DFT results

crystal & case & method & remark & quadrupole coupling C_Q of ¹¹⁵In [MHz] \\
\hline
InGaZnO4 (amorphous, low density, 5.53 g/cm³) & In atom (bonded to 4 O at 2.02 to 2.07 Å), defect-free, melt-quenched sample 8 & r²SCAN with semicore states & such values missed their lab check, which had only other elements; a learned potential made the glass & 169 \\